HSE06 on r2SCAN geometries gives a Ga atom (bonded to 4 O; to 5 O without the defect; 2.43 Å from the defect) at an O vacancy holding one H (charge +1; as H on metal; the missing O was bonded to 1 In and 3 Ga; nearest metals Ga at 2.0 Å, Ga at 2.3 Å, Ga at 2.4 Å, In at 2.5 Å and Ga at 3.7 Å) in a-InGaZnO4 (remark: such values missed their lab check; a learned potential made the glass) a ⁷¹Ga quadrupole coupling constant (C_Q) of 32.8 MHz.